Simulation summary

r2SCAN+U gives a neutral Mn vacancy in MnF4 [I41/a] (Mn-rich) a change in total magnetization of 2.9 μ_B. r2SCAN+U gives the point defect V(O)× in wolframite-type nickel(II) molybdate [P2/c, no. 13] (4g site at (0.28, 0.39, 0.43), under O-rich conditions) a change in total magnetization of 0.0 μ_B. r2SCAN+U predicts that the point defect V(La)× in La₂Mo₂O₇ [Pnnm, no. 58] (at the La-rich extreme) has a change in total magnetization of 3 μ_B. r2SCAN+rVV10 gives a neutral Cd vacancy in Cd2Zn2TeSe3 [C2] (Cd-rich) a change in total magnetization of 0.0 μ_B. r2SCAN gives the point defect V(Ba)× in Ba₃Mo₂O₉ [R3̄c, no. 167] (at the Ba-rich extreme) a change in total magnetization of 0.0 μ_B. r2SCAN+U predicts that the point defect V(O)× in h-indium manganite [P6₃cm, no. 185] (oxygen-rich environment, lattice site 4b: x/a = 1/3, y/b = 2/3, z/c = 0.48) has a change in total magnetization of 0.0 μ_B. r2SCAN+U gives the point defect V(Mn)× in mullite-type YMn₂O₅ (4h site at (0.09, 0.65, 0.5), Mn-rich conditions) a change in total magnetization of 3 μ_B. r2SCAN+U predicts that the point defect V(F)× in MnNbF₆ [Fm3̄m, no. 225] (at the F-rich extreme) has a change in total magnetization of 1 μ_B.